Calculated properties

compound & symmetry & system & method & remark & result \\
\hline
rhombohedral zinc hexafluorogermanate (ZnGeF$_{6}$) & R-3 & - & r²SCAN+rVV10 & - & net magnetic moment μ 0.00 μB per atom \\
orthorhombic MoNb$_{2}$Ag$_{2}$O$_{8}$F$_{2}$ & Aem2 & (010)-oriented surface & HSE06, with the vacuum from r²SCAN+rVV10 & - & ionization energy (HSE06) 9.34 eV; depth of the HSE06 conduction band edge below the vacuum level at the most stable surface 6.72 eV \\
tetragonal Mg$_{3}$Ca$_{3}$Ag$_{4}$Li$_{2}$F$_{18}$ & P4/mbm & - & r²SCAN+rVV10 & - & heat of formation -3.17 eV/atom \\
Ca5LaCu16Al7 & I4mm & interstitial H & BEEF-vdW & in a cell of 29 atoms & H binding energy (one added atom) 1.03 eV; excess volume of the cell with one added H atom over the pristine cell -4.9 Å3 \\